DFT results

Formula  Case  Functional  Remark  ¹⁷O QCC (C_Q) [MHz]
amorphous InGaZnO4  O atom (bonded to 3 Ga at 1.86 to 1.88 Å), defect-free, quenched sample 5  HSE06 on r2SCAN geometries  such values missed their lab check; a learned potential made the glass  5.88